Calculated properties

Compound & Symmetry & Functional & Magnetic moment per atom [μB/atom] \\
\hline
Ca6Sb3O2 & I4/mmm & r2SCAN+rVV10 & 0.00 \\
Mg14NiCrO16 & P4/mmm, tetragonal & r2SCAN+U & 0.17 \\
CsKMn2Br6 & C2/c, monoclinic & r2SCAN+U+rVV10 & 0.00 \\
Sc2MnGa5 & I4/mmm & r2SCAN meta-GGA & 0.00 \\
OsBr5 & P-1, triclinic & r2SCAN+rVV10 & 0.00 \\
TlBaPuCl6 & P-31c, trigonal & r2SCAN+rVV10 & 0.56 \\
LiAc3V2O9 & C2, monoclinic & r2SCAN+U & 0.00 \\
PbBeCrF6 & P1, triclinic & r2SCAN+U & 0.00 \\
Na2CeNiF8 & P-1, triclinic & r2SCAN+U & 0.00 \\
Sc8RhGa2 & C2/m, monoclinic & r2SCAN meta-GGA & 0.00 \\
ScNbMn4 & R3m, rhombohedral & r2SCAN meta-GGA & 0.72 \\
Rb3LaNp2O9 & P-3m1, trigonal & r2SCAN meta-GGA & 0.00 \\
Ni15CuSb4 & P4/mmm & r2SCAN meta-GGA & 0.06 \\
Ba5InAl5 & P-6m2, hexagonal & r2SCAN meta-GGA & 0.08 \\
Ba3MnTi2O9 & P6_3mc, hexagonal & r2SCAN+U & 0.00 \\
RbPuAu2Sb2 & P-3m1, trigonal & r2SCAN+rVV10 & 0.00 \\
NaThCoH6 & F-43m & r2SCAN meta-GGA & 0.00 \\
C7H7CoNO6 & C2/c, monoclinic & r2SCAN+rVV10 & 0.00 \\
CoSbSe & P2/m & r2SCAN meta-GGA & 0.07 \\
RbNaNpBr6 & P-31c, trigonal & r2SCAN+U & 0.33 \\
RbNiCrCl6 & P312, trigonal & r2SCAN+U+rVV10 & 0.11 \\
RbMnCl3 & Pm-3m & r2SCAN+U & 0.00 \\
Fe2Pd4Cu3 & C2/m, monoclinic & r2SCAN meta-GGA & 0.83 \\
SrCeZn4 & Imm2, orthorhombic & r2SCAN meta-GGA & 0.22 \\